DFT results

compound	case	method	largest eigenvalue of the on-site force-constant matrix (all other atoms held fixed) [eV/Å²]	on-site IFC (intermediate axis, other atoms fixed) [eV/Å²]	on-site IFC (softest axis, other atoms fixed) [eV/Å²]
4H-silicon carbide	Ti_Si-C_Si complex, 4H polytype, charge -1, C1 symmetry, atom: the defect's C, with 4 C as neighbours	DFT-r2SCAN	24.2	20.4	19.7